At the HSE06 ΔSCF on r2SCAN+rVV10 geometries level, a Hf atom (in C6H19HfN3; bonded to 3 N, and to 3 O of the surface) of reacted Hf(NMe2)4 (split into C6H19HfN3 (with H from the slab, on Hf and O) and C2H7N (with H from the slab, with no bond to the surface)) on (-111)-oriented monoclinic HfO2 with a hydroxylated surface holding 2.3 terminal OH, 2.3 bridged OH and 2.3 H2O per square nanometre (coverage 0.76 per nm²) (remark: not checked against measurements; other products may be lower; less sure for a transition metal in a compound) shows a change in hafnium 4f7/2 binding energy from Hf bound to 4 N in tetrakis(dimethylamino)hafnium gas of 0.63 eV.